Calculations on La7Ir4Pd [Cm] with r²SCAN yield a modulus of rigidity (G) of 16.7 GPa, an E-modulus of 45.8 GPa, a Poisson's ratio (μ) of 0.37, a density ρ of 9.02 g/cm^3, an incompressibility K of 59.2 GPa and a universal anisotropy index A^U of 1.8.
Calculations on hexagonal AlGa$_{2}$Hf$_{6}$ [P$\bar{6}$2m] with r²SCAN yield a n(Al 3p) per atom summed over filled states of 2.5 and an occupied Al 3p band center relative to the Fermi level of -2.08 eV.
With r²SCAN, we obtain for tetragonal Au$_{12}$CrMg$_{3}$ [P4/mmm] a theoretical E$_{gap}$ with SO coupling of 0.00 eV.
With r²SCAN shifted to the HSE06 gap, we obtain for cubic MgCu$_{5}$O$_{8}$ [F$\bar{4}$3m] a long-wavelength limit of the optical refractive index n$_{∞}$ of 2.82, an ε$_{∞}$ of 7.95, a 589 nm refractive index of 3.31, a threshold energy for direct absorption of 1 per micrometer of 2.39 eV, a theoretical energy difference ΔE (absorption onset minus band gap) of 0.23 eV and a threshold energy for direct absorption of 10 per micrometer of 2.57 eV.
Calculations on monoclinic PdSiTe$_{3}$ [C2/m] with r²SCAN+rVV10 yield a n(Pd 4d) per atom summed over filled states of 9.3, a barycentre of the filled part of the Pd 4d band referenced to the valence band edge E$_{v}$ of -2.63 eV, a n(Si 3p) per atom summed over filled states of 2.5, a n(Te 5s) per atom summed over filled states of 1.8, a barycentre of the filled part of the Te 5s band referenced to the valence band edge E$_{v}$ of -11.20 eV and a n(Te 5p) per atom summed over filled states of 4.2.
Calculations on monoclinic CePbK$_{2}$S$_{4}$ [P2/m] with r²SCAN+rVV10 shifted to the HSE06 gap yield a long-wavelength limit of the optical refractive index n$_{∞}$ of 2.43, an ε$_{∞}$ of 5.93, a 589 nm refractive index of 2.88, a double refraction at long wavelengths of 0.362, a double refraction for 589 nm light of 0.949 and a threshold energy for direct absorption of 1 per micrometer of 1.76 eV.
Calculations on Sc2MnGe2 [P4/mbm] with r²SCAN yield a cell volume per atom of 18.2 Å³/atom.
Calculations on monoclinic In$_{3}$Au$_{2}$Sr [C2/m] with r²SCAN yield a n(Au 5d) per atom summed over filled states of 9.6, an occupied Au 5d band center relative to the Fermi level of -4.88 eV, a n(In 5s) per atom summed over filled states of 1.3, an occupied In 5s band center relative to the Fermi level of -5.55 eV, a n(In 5p) per atom summed over filled states of 2.3 and an occupied In 5p band center relative to the Fermi level of -3.15 eV.
With r²SCAN, we obtain for monoclinic Ag$_{4}$Cu$_{2}$Ca$_{3}$ [C2/m] a hyperbolic bandwidth of 0.00 eV and an average interband dielectric loss factor ε″ over the 800–2500 nm band of 25.
With HSE06, we obtain for monoclinic C$_{5}$H$_{10}$N$_{2}$O$_{5}$ [C2/c] a theoretical smallest direct gap of 6.57 eV and a theoretical E$_{gap}$ with SO coupling of 6.57 eV.
With r²SCAN, we obtain for cubic Mg$_{23}$La$_{6}$P [Fm$\bar{3}$m] an average Bader volume of La of 29.0 Å3, an average Bader volume of Mg of 25.1 Å3 and an average Bader volume of P of 31.4 Å3.
Calculations on monoclinic Pu$_{2}$PaLi$_{3}$Te$_{6}$ [C2/m] with r²SCAN+rVV10 yield a Pa-projected spin moment magnitude from a calculation with spin-orbit coupling of 1.08 μ_B, a Pu-projected spin moment magnitude from a calculation with spin-orbit coupling of 4.99 μ_B and a total spin mag. moment incl. SO coupling of 11.62 μB per formula unit.
Calculations on orthorhombic Pt$_{14}$PdCo [Amm2] with r²SCAN yield a theoretical band gap of 0.00 eV.
With r²SCAN, we obtain for trigonal RbAlSe$_{2}$O$_{8}$ [P$\bar{3}$] a Se–O nearest-neighbor distance of 1.62 Å, an Al–O nearest-neighbor distance of 1.89 Å and a Rb–O nearest-neighbor distance of 3.01 Å.
With r²SCAN+rVV10, we obtain for PdSnS4 [P2/m] a m*$_{DOS}$,h of 1.5 m_e, an effective valence band density of states (300 K) of 4.5e+19 per cm³ and a splitting of the top two valence bands of 0.37 eV.
Calculations on rhombohedral PtNi$_{3}$Ca$_{2}$ [R$\bar{3}$m] with r²SCAN yield a modulus of rigidity (G) of 50.5 GPa, an E-modulus of 132 GPa, a Poisson's ratio (μ) of 0.31, a density ρ of 7.84 g/cm^3, an incompressibility K of 113 GPa and a universal anisotropy index A^U of 0.17.